α-uranium disilicide; hybrid DFT (HSE06); near-Fermi-level density of states (DOS, window half-width ≈ 0.2 eV): 0.660 states/eV per atom
Mg2CuNiGe2 in Ibam, (010) surface, 18.5 Å film; r²SCAN+rVV10; near-Fermi-level density of states (DOS, window half-width ≈ 0.2 eV): 0.485 states/eV per atom
Y-Zn-Al compound Y₂Zn₂Al, slab cut parallel to the (100) plane, about 10 Å thick (on the ordered crystal's own axes), with Sc for the outermost Y; HSE12s; near-Fermi-level density of states (DOS, window half-width ≈ 0.2 eV): 0.753 states/eV per atom
Cr-Pt compound CrPt₅ in Cmmm, (010) slab, 17.5 Å film; hybrid DFT (HSE06); near-Fermi-level density of states (DOS, window half-width ≈ 0.2 eV): 0.628 states/eV per atom; DOS spin polarization near E_F: 21.82 %; highest spin magnetic moment among all atomic sites: 3.376 μ_B
MnCoO₄ (manganese cobalt oxide) in Imma, (110) slab, 4.0 Å film; DFT (LDA); near-Fermi-level density of states (DOS, window half-width ≈ 0.2 eV): 0.801 states/eV per atom; DOS spin polarization near E_F: 67.54 %; highest spin magnetic moment among all atomic sites: 2.207 μ_B
Ta2NbC3 in Cmcm, (001) surface, 4.4 Å film; DFT-PBEsol; near-Fermi-level density of states (DOS, window half-width ≈ 0.2 eV): 0.354 states/eV per atom
Zr4CoAg in P4/mmm, (110) surface, 9.0 Å film; HSE12s; near-Fermi-level density of states (DOS, window half-width ≈ 0.2 eV): 0.663 states/eV per atom; highest spin magnetic moment among all atomic sites: 1.880 μ_B
(110)-oriented ordered Hf₀.₂₅Zr₀.₇₅N surface in P4/mmm, 11.4 Å film; r²SCAN+SOC (remark: doubtful); near-Fermi-level density of states (DOS, window half-width ≈ 0.2 eV): 0.301 states/eV per atom
NiCu₂Si (nickel copper silicide) in I4̄m2; DFT (r2SCAN); near-Fermi-level density of states (DOS, window half-width ≈ 0.2 eV): 0.396 states/eV per atom; average Fermi velocity: 7.382 10⁵ m/s
Pd₈GaGe₂ (palladium gallium germanide) in Immm, (001) slab, 5.8 Å film; MS1; near-Fermi-level density of states (DOS, window half-width ≈ 0.2 eV): 0.582 states/eV per atom
V-Cr compound V₅Cr₄ in I4/mmm, (110) slab, 12.3 Å film; mBEEF; near-Fermi-level density of states (DOS, window half-width ≈ 0.2 eV): 0.994 states/eV per atom
(112̄0)-oriented ordered Ba₀.₅Ca₀.₅AgZn surface in P3̄m1, 9.3 Å film; hybrid DFT (HSE06); near-Fermi-level density of states (DOS, window half-width ≈ 0.2 eV): 0.487 states/eV per atom